Compound; Symmetry; Case; Method; Result; experimental value
Zn5STe4; R3m; Sb substituting for Zn (site 2 of 5), 1 in 20; r2SCAN meta-GGA; "lattice constant a 4.267 Å; lattice constant c 51.85 Å; mean distance from the doped site to its 4 nearest neighbours 2.886 Å; change in volume per atom 2.005 %"; -
Al3GaIn2As6; C2/m, no. 12; -; r2SCAN meta-GGA; "lattice constant a 14.49 Å; lattice constant b 3.774 Å; lattice constant c 9.151 Å"; -
Ru; Fm-3m; -; DFT (PBE); "lattice constant a 3.809 Å; density 12.15 g/cm³; mean distance to the nearest neighbour 2.693 Å; shortest distance between two atoms 2.693 Å"; Ru (cph, P63/mmc): density 12.45 g/cm³ (293 K)
Ga3Al2N5; I-4m2; Si substituting for Ga (site 2 of 2), 1 in 15; DFT (PBE); "lattice constant a 3.176 Å; lattice constant c 22.37 Å; mean distance from the doped site to its 4 nearest neighbours 1.789 Å; change in volume per atom -0.229 %"; -